DFT results

Compound  System  Method  Remark  Highest occupied level relative to that of the polar Pca2_1 phase, aligned at the anions [eV]  Conduction-band-minimum shift from the polar Pca21 phase's value, anion-aligned [eV]
Mg/Nb-codoped HfO2 in the antipolar Pbca phase, 6.25 cation% Mg and 12.5 cation% Nb  0 GPa, Hf26Nb4Mg2O64 quasirandom supercell, single configuration  HSE06 on r²SCAN+rVV10 geometries  not checked against measurements  0.11  -0.12
Ba/W-codoped HfO2 in the antipolar Pbca phase, 3.12 cation% Ba and 3.12 cation% W  0 GPa, Hf30BaWO64 quasirandom supercell, single configuration  HSE06 on r²SCAN+rVV10 geometries  not checked against measurements  0.11  -0.02
tetragonal polymorph of Hf0.5Zr0.5O2 (P42/nmc) with 6.25% of its cation sites taken by Mg and 12.5% by Nb  0 GPa, Hf13Zr13Nb4Mg2O64 quasirandom supercell, single configuration  HSE06 on r²SCAN+rVV10 geometries  not checked against measurements; the tetragonal cell is distorted, and is tetragonal only on average  -0.24  -0.07
Tm-doped monoclinic HfO2 (P21/c) with Tm on 12.5% of cation sites and charge-compensating vacancies on 3.12% of O sites  0 GPa, Hf28Tm4O62 quasirandom supercell, single configuration  HSE06 on r²SCAN+rVV10 geometries  not checked against measurements; 4f levels left out  -0.02  -0.19